crystal & case & theory & remark & longitudinal surface stress along the 6.69 Å edge of the surface cell (negative if compressive) [N/m] & surface stress component perpendicular to the 6.69 Å axis (positive in tension) [N/m] & absolute value of the shear surface stress τxy with x parallel to the 6.69 Å lattice vector [N/m] \\
\hline
unsupported 8-cation-layer HfO₂ (1̄11) slab cleaved from the monoclinic P21/c phase & with 4 × (O replaced by 2 F) on each face per 44 Å² cell & r2SCAN+rVV10 & not checked against measurements & -0.28 & -1.33 & 0.58 \\